Calculated properties

| Compound | Space group | System | Functional | Result |
|---|---|---|---|---|
| (110)-oriented monoclinic CoCr₂Te₄ surface | C2/m, #12 | slab thickness = 11.2 Å | DFT-r2SCAN | net moment 1.06 μB/atom |
| LaSc2In3 | P4/mmm | (101) surface, 10.3 Å film | r2SCAN+SOC | work function 3.46 eV |